DFT results

Compound	Functional	Remark	Result
reaction H2* + Br* → HBr* + H* on Si-terminated TiSi(210) (axes b < c < a)	optB88-vdW//rev-vdW-DF2	not checked against measurements	ΔrE for separately adsorbed species 1.24 eV
one NO molecule on free-standing pristine hexagonal bilayer SiO2	transition-state theory on r²SCAN+rVV10	not checked against measurements; rough, by a factor of ten or more; no tunnelling	log10 of the through-sheet barrier-crossing rate (s⁻¹ per pore, from the gas phase at 1 bar, 25 °C) -2.7; log10(prefactor/s⁻¹) for single-pore barrier crossing from the gas (p = 1 bar, T = 25 °C) 3.9; log10 of the through-sheet barrier-crossing rate (s⁻¹ per pore, from the gas phase at 1 bar, 400 °C) 1.6; log10(prefactor/s⁻¹) for single-pore barrier crossing from the gas (p = 1 bar, T = 400 °C) 4.5